DFT results

[DFT (r2SCAN)] BaCuRuAs2 in I-4m2, +1% biaxial strain in the (001) plane: ε_⊥ (normal to the (001) plane) = -1.179 %
[DFT-PBE] B2AsSb in P-4m2, +2% biaxial strain in the (001) plane: ε_⊥ (normal to the (001) plane) = -1.065 %